1. β-ZrF4(-111), ligand transfer F* + Hacac → acac* + HF, which hands acac to a top Zr atom (originally bonded to 6 F), 1.80 nm² cell: r2SCAN+rVV10 O-Zr distance at the transition state (a bond that the reaction forms) 2.13 Å, H-F distance at the transition state (a bond that the reaction forms) 1.12 Å, H-O distance at the transition state (a bond that the reaction breaks) 1.24 Å, F-Zr distance at the transition state (a bond that the reaction breaks) 2.16 Å, lower bound on the transition state's imaginary frequency 396 cm-1